DFT results

At the HSE06@PBE level, Mg3CdZn2O6 (space group P3m1, trigonal) (+2% (0001) biaxial strain) shows a theoretical smallest direct gap of 2.175 eV.

According to PET-OMAD-S+D3(BJ) (machine-learned potential), SrHgPBr (space group Pmm2) (-2% uniaxial strain along [001]) has a lowest optical phonon at the zone centre (negative if imaginary) of 52.72 cm⁻¹.

According to BLYP, Hg2SSe (space group R-3m) has a theoretical band gap of 0.0 eV.

According to PBE, Sn7Si (space group P3m1, trigonal) (remark: doubtful: it includes the strain energy of another functional's geometry) has an energy of formation of 0.1 eV per atom.